First-principles data

With PET-OMat-S (machine-learned potential), we obtain for CdPt2W (P4/mmm) an energy of formation of -0.30 eV per atom.
With SOGGA, we obtain for UNaK2Cl6 (Fm-3m) (remark: doubtful: it includes the strain energy of another functional's geometry) an energy of formation of -1.68 eV per atom.
With r2SCAN+D3(BJ), we obtain for As4SO7 (P-1) an energy of formation of -1.10 eV per atom.
With MACE-MPA-0 (machine-learned potential), we obtain for Zr4S6SeTe (P3m1) (remark: doubtful: it includes the strain energy of another functional's geometry) an energy of formation of -1.41 eV per atom.
Calculations on Li4HF3 (Pm-3m) with PBEsol yield an energy of formation of -2.32 eV per atom.
Calculations on tin(II) oxalate (SnC2O4) (C2/c) with rev-vdW-DF2 yield an energy of formation of -1.29 eV per atom.
Calculations on tellurium disulfide (TeS2) (P-3m1) with r2SCAN+D3(BJ) yield an energy of formation of 0.02 eV per atom.
With HSE06, we obtain for BiLa4Mg4As3O2 (Amm2) an energy of formation of -1.57 eV per atom.
Calculations on C11H20P2O3 (P1) with LDA (remark: doubtful: it includes the strain energy of another functional's geometry) yield an energy of formation of -0.32 eV per atom.
Calculations on TaPd7 (I4/mmm) with PET-OMat-S (machine-learned potential) yield an energy of formation of -0.33 eV per atom.
With WC, we obtain for Hg4Na2KCsP4 (I4mm) (remark: doubtful: it includes the strain energy of another functional's geometry) an energy of formation of -0.27 eV per atom.
Calculations on Ni2Pb3S5 (Cmmm) with BEEF-vdW (remark: doubtful: it includes the strain energy of another functional's geometry) yield an energy of formation of -0.31 eV per atom.